Calculated properties

S-site O (O_S) in KAuS₅ [Ibam] (site 16k at 0.2 0.36 0.15, in the growth that favours it most) was studied in r2SCAN with HSE06 band edges, where its formation energy for EF in the middle of the band gap equals 1.61 eV.

Within r2SCAN+rVV10 with HSE06 band edges, Hg-site La (La_Hg) in CsLiHgTe₂ [I4̄m2] (in the growth that favours it most) is found to have a formation energy for EF in the middle of the band gap of 1.34 eV.

Within r2SCAN with HSE06 band edges, O-site F (F_O) in beta-CaB₄O₇ (site 2a at 0 0.78 0.6, in the growth that favours it most) (remark: further charges may be stable) is found to have a formation energy for EF in the middle of the band gap of 1.40 eV.

Zn-site vanadium in Ba₂ZnSb₂ [Ibam] (in the growth that favours it most) was studied in r2SCAN+rVV10 with HSE06 band edges, where its formation energy for EF in the middle of the band gap equals 0.76 eV.